Simulation summary

1. monoclinic CuAgGa2Br8 (C2), under 4.5 GPa pressure: LDA V/N 24 A^3/atom
2. monoclinic Mg6S5 (C2/m): PET-MAD-S 1.6+D3(BJ) (machine-learned potential) compression modulus 75 GPa
3. orthorhombic TaSi2 (Cmcm): PET-OMat-S (machine-learned potential) (remark: without LO-TO splitting) highest phonon wavenumber at q = 0 (without LO–TO splitting) 412 cm^-1
4. CsCl-type KH (Pm-3m): PBEsol (remark: without LO-TO splitting) highest phonon wavenumber at q = 0 (without LO–TO splitting) 424 cm^-1